First-principles data

At the HSE06 level, Li2CdZnP2 [R3m] shows an E_f of -0.58 eV/atom.

According to r²SCAN+rVV10, CsCd2Se3 [P1] has a first-step O2 uptake by mass of 6.9 %.